Computed values

- loss of I⁺ from gas-phase MgI(OH)⁺ leaving neutral Mg(OH): ωB97M-V//ωB97X-D3(BJ) (remark: not checked against measurements) dissociation energy D_0 4.34 eV
- zinc-blende SiGe, diffusion of interstitial P, an ordered alloy, path: the lowest for long-range travel, charge -1: DFT (PBEsol) (remark: a rival form or path lies close; not checked against measurements) ΔV$_{m}$ (> 0 if the migration barrier rises under compression) 0.7 Å^3, minimum ∂E$_{m}$/∂ε$_{biax}$ over orientations, (001) plane, tensile strain positive -97 meV/%, dE_m/dε for in-plane biaxial strain, (001) plane (ε > 0 in tension, max. over orientations) 181 meV/%, (∂E$_{m}$/∂ε)_min over orientations, uniaxial stress along [110], tension positive -56 meV/%, maximum strain derivative of the migration barrier over orientations, uniaxial stress along [110] (tensile strain positive) 112 meV/%